crystal, symmetry, case, functional, remark, result
C5FeS5, "C2/c, monoclinic", -, rev-vdW-DF2, -, mean electron effective mass 2.98 m_e
ZrW2AlC2, "P63/mmc, hexagonal", -, PET-OMat-S (machine-learned potential), -, lowest optical phonon at the zone centre (negative if imaginary) 49.20 cm⁻¹
1T-HfSe2, "P-3m1, trigonal", "uniaxial strain ∥ [0001]: +3%, transverse dimensions constant", rev-vdW-DF2, -, "hole mass (harmonic mean over directions) 0.244 m_e; energy relative to the unstrained cell 2.152 meV/atom; uniaxial stress, positive in tension 0.919 GPa"
NiRu, Pm-3m, on the lattice of NiFe, GGA-PBEsol, -, density of states within about 0.2 eV of the Fermi level 1.007 states/eV per atom; mean Fermi velocity 4.655 10⁵ m/s; largest spin moment on one atom 0.000 μB
ZrMnZn3Hg, "R3m, rhombohedral", +0.8% uniaxial strain parallel to [0001], MVS, -, net magnetic moment 0.30 μB/atom
CaLaPTe, "R3m, rhombohedral", -, GGA-PBEsol, without LO-TO splitting, highest zone-center phonon frequency 235 cm-1
C6H5FN2, "P-1, triclinic", pressure: 4 GPa, LDA, doubtful, mean electron effective mass 4.70 m_e
ZrGaMg2, "I4/mmm, tetragonal", -, GGA-PBEsol, -, density of states within about 0.2 eV of the Fermi level 1.006 states/eV per atom; mean Fermi velocity 3.176 10⁵ m/s